First-principles data

At the HSE level, I substituting for Br in Y3O4Br (Cmcm) (16.7% I) shows a unit-cell edge length a of 4.072 angstrom, a lattice constant b of 11.72 angstrom, a unit cell dimension c of 11.60 angstrom, a mean dopant-site bond length (CN = 24) of 3.617 angstrom and a per-atom volume change ΔV/V$_{0}$ of 0.542 %.

According to HSE, BaMgAl$_{2}$Si (Imm2, no. 44) (remark: doubtful: it includes the strain energy of another functional's geometry) has a ΔH$_{f}$ of -0.29 eV per atom.

According to GGA-PBEsol, the (010) surface of CaMnF$_{6}$ (C2/m, no. 12) (film thickness 11.4 Å) has a conduction band minimum below the vacuum level of 6.24 eV.

At the r2SCAN+D3(BJ) level, P at the S position (P$_\text{S}$) (next to 2 Mo and 1 W) in W$_{2}$TiMoS$_{8}$ (Pmm2, no. 25) (1 of 32 replaced) shows a unit-cell edge length a of 3.201 angstrom, a lattice constant b of 12.15 angstrom, a unit cell dimension c of 5.589 angstrom, a mean dopant-site bond length (CN = 3) of 2.410 angstrom and a per-atom volume change ΔV/V$_{0}$ of -0.098 %.

At the GGA-PBEsol level, CsRb$_{2}$Mg$_{12}$As$_{9}$ (Cmmm, no. 65) shows a directional harmonic mean hole mass ⟨1/m$_{h}$*⟩⁻¹ of 0.794 mₑ and an alloy formation enthalpy from the P4/mmm parent compounds CsMg$_{4}$As$_{3}$ and RbMg$_{4}$As$_{3}$ of 0.558 meV atom⁻¹.

According to GGA-PBEsol, a neutral Ta-on-Sr antisite (site 1 of 2) in Sr3TaTi2O9 (P-3m1) (45-atom cell, from the pure elements) has a defect formation enthalpy ΔH$_{f}$ of 6.42 eV.

At the r²SCAN level, the (11-20) surface of SrNiCuSi (P-6m2) (6.1 Å film) shows an average DOS within approximately ±0.2 eV of the Fermi level of 0.771 states/eV per atom.

At the r²SCAN level, the (110) surface of MgRuIrSn (F-43m) (8.9 Å film) shows an E$_{surf}$ of 1.84 J m-2.

According to r²SCAN, the (001) surface of V$_{2}$Rh$_{3}$ (Immm, no. 71) (film thickness 20.6 Å) has a work function Φ of 4.20 eV.

At the r²SCAN level, the (110) surface of Zr4VCN4 (I4mm) (6.8 Å film) shows a mean nearest-neighbour distance of 2.167 angstrom, a vertical distance between the film's topmost and bottommost nuclei of 4.683 angstrom and a minimum atomic pair distance r$_{min}$ of 1.924 angstrom.

According to GGA-PBEsol, a neutral Sn vacancy (next to 3 Sb and 3 Se) in Sn6Sb2TeSe3 (P-1) (36-atom cell, from the pure elements) (remark: doubtful) has a defect formation enthalpy ΔH$_{f}$ of 0.92 eV.

According to GGA-PBEsol, the neutral O interstitial (O$_\text{i}$) in MgScNi (P4/mmm, no. 123) (24-atom supercell) has an average DOS within approximately ±0.4 eV of the Fermi level of 0.604 states/eV per atom.